formula	case	method	shortest Ga-N bond distance [Å]	length of the longest gallium–nitrogen bond [Å]	Ga–N(ads) bond length [Å]
bare GaN(10-10)	surface Ga atom (bonded to 3 N, and to N of the adsorbate; level with the adsorbate-free surface's top heavy atom) beside intact adsorbed pyridine, coverage 1.01 per nm²	r2SCAN+rVV10	1.85	1.94	2.07